First-principles data

formula & space group & functional & result \\
\hline
potassium copper plutonium telluride (KCuPu$_2$Te$_4$) & Cmcm & r2SCAN+rVV10 & electron effective mass m$_e$* along the a direction 9.0 m_0; effective mass of electrons along the crystallographic c axis 11 m_0 \\
Sr3As14 & P21/c & r2SCAN+rVV10 & m$_e$* (9° from [10$\bar{1}$]) 0.39 m_0; m$_e$* (27° from [101]) 0.87 m_0; conduction-band effective mass along b 1.6 m_0 \\
strontium niobium oxide (Sr$_4$Nb$_2$O$_9$) & P6$_3$/m & r2SCAN meta-GGA & electron effective mass in the ab plane 2.9 m_0; effective mass of electrons along the crystallographic c axis 4.8 m_0 \\
sodium thallium cobalt oxide (Na$_4$Tl$_3$CoO$_8$) & R$\bar{3}$m & r2SCAN meta-GGA & electron effective mass in the ab plane 0.39 m_0; effective mass of electrons along the crystallographic c axis 0.42 m_0 \\